r2SCAN run on Al on the Si site at the (113) twin boundary in C54 TiSi₂, one solute atom per 0.72 nm², substituted for Si lying 1.8 Å from the boundary plane, a and c taken as the shortest and longest axes (remark: not checked against measurements) finished: impurity segregation energy with respect to a substitutional lattice site in bulk TiSi₂ (negative if bound) = -0.26 eV